the gas-phase dissociative ionization e⁻ + WF5(SMe) → WF5 + SMe⁺ + 2 e⁻ was studied in PBE0-D3(BJ)//ωB97X-D3(BJ) (remark: not checked against measurements), where its thermochemical threshold energy at 0 K equals 11.45 eV. the gas-phase dissociation AlH3(NCMe) → AlH2(NCMe) + H (NCMe: acetonitrile) was studied in CCSD(T)//ωB97X-D3(BJ) (remark: not checked against measurements), where its bond dissociation energy at 0 K equals 3.48 eV. Within scalar-relativistic r²SCAN, a pair of neutral K and Bi atoms in vacuum (μ < 0 if Bi is δ−, lowest-energy electronic solution found) is found to have a dipole moment (0.3 Å apart) of 3.49 D, a dipole moment (0.35 Å apart) of 3.50 D, a dipole moment (0.4 Å apart) of 0.39 D, a dipole moment (0.45 Å apart) of -2.06 D, a dipole moment (0.5 Å apart) of -2.56 D and a dipole moment (0.6 Å apart) of -3.67 D. AlH₂I(a) → AlHI(a) + H(a) on the Al-terminated (001) face of θ-CuAl₂ was studied in rev-vdW-DF2 (remark: this method missed its lab check), where its activation barrier from the adsorbed reactant equals 0.42 eV and its energy of the transition state relative to the gas-phase reactant equals -1.50 eV.